With rVV10, we obtain for indium gallium aluminum sulfide (In₂GaAlS₆) (P6̄m2, no. 187) (at p = 0.5 GPa) a calculated minimum direct band gap of 0.398 eV.

With GGA-PBE, we obtain for Ge₃N₄ (I4̄3d, no. 220) (remark: doubtful: it includes the strain energy of another functional's geometry) a ΔE_f of 0.04 eV per atom. Experimentally, Ge3N4 (phase not stated) has a formation enthalpy of -15.1 kcal/mol (298 K).

With PET-OMat-S (machine-learned potential), we obtain for MgF2 (P63/mmc) a Hill-averaged shear modulus G_H of 41.48 GPa and a Young's modulus (Voigt–Reuss–Hill average) of 104.6 GPa. Experiment gives MgF2 (P42/mnm) a shear modulus of 53.9 GPa. Experiment gives MgF2 (tetragonal, P42/mnm) a Young's modulus of 138.5 GPa.

With GGA-PBEsol, we obtain for HfTaN2 (P-6m2) (+1% uniaxial strain along [0001]) a lattice parameter a of 3.010 Å, a lattice constant c of 5.563 Å, a crystallographic density D_x of 14.74 g/cm³, an average nearest-neighbour interatomic distance of 2.211 Å, a smallest first-neighbour distance of nitrogen of 2.197 Å and a longest center-to-vertex distance in the N coordination polyhedron of 2.255 Å.

With PBE0, we obtain for Cu2ZnSnS3Se (P1) (+3.6% uniaxial strain along [010], other dimensions held) a calculated minimum direct band gap of 1.762 eV.

With LDA, we obtain for indium phosphide (InP) (R3̄m, no. 166) (remark: doubtful: the gap is so narrow that the bands may be inverted) an electron band mass of 0.03 m_e. As measured, InP (phase not stated) has an electron mass of 0.077 m_e (single crystal, 77 K, n-type, band-edge mass extrapolated to zero field, infrared cyclotron resonance).

Calculations on potassium zinc oxide (K₂ZnO₂) (Immm, no. 71) with SCAN yield a volume per atom of 17.4 Å³ per atom.

With GGA-PBE, we obtain for Zn3HgS2Se2 (Cm) an electron band mass of 0.08 m_e.

With optB88-vdW, we obtain for intermetallic LuGa₃ (Pm3̄m, no. 221) (+1.5% [111] uniaxial strain) a near-Fermi-level density of states (DOS, window half-width ≈ 0.2 eV) of 0.371 states/eV per atom, a mean Fermi velocity ⟨v_F⟩ of 8.043 10⁵ m/s, an elastic strain energy of 1.544 meV atom⁻¹ and a uniaxial stress σ (positive in tension) of 1.611 GPa.

Calculations on MoZrCN (P4/mmm, no. 123) with GGA-PBE yield a near-Fermi-level density of states (DOS, window half-width ≈ 0.2 eV) of 0.465 states/eV per atom and a mean Fermi velocity ⟨v_F⟩ of 5.925 10⁵ m/s.

With r²SCAN, we obtain for a two-dimensional crystal of Sn₂SSe₃ an EA of 5.30 eV.

With PBE0, we obtain for aluminum indium nitride (AlInN₂) (P3m1, no. 156) a calculated minimum direct band gap of 2.653 eV. Measurements on Al0.5In0.5N (alloy, wurtzite, P63mc) find an optical gap of 2.56 eV (film, sputtered on sapphire, degenerate n-type 10^20-10^21 cm-3, Burstein-Moss shifted).

Calculations on ScAlBN₃ (P3̄m1, no. 164) with rVV10 yield a crystallographic density D_x of 2.568 g/cm³, an average nearest-neighbour interatomic distance of 1.806 Å, a lattice parameter a of 3.035 Å, a lattice constant c of 20.22 Å and an average distance from the Sc site to its 3 nearest neighbors of 1.912 Å.

With rigid-ion Morse (force field), we obtain for Ba2TiSnO6 (Fm-3m) (at 6 GPa) a volume per atom of 12.9 Å³ per atom.

With PBE+D3(BJ), we obtain for a two-dimensional crystal of Hf₂SSe₂Te an average nearest-neighbour interatomic distance of 2.658 Å, a thickness excluding van der Waals radii of 9.490 Å, a lattice parameter a of 3.718 Å and an average distance from the Hf site to its 6 nearest neighbors of 2.689 Å.

With MACE-MPA-0 (machine-learned potential), we obtain for W2MoO9 (Cmmm) (remark: without LO-TO splitting) an ω_max(Γ) of 933 cm-1.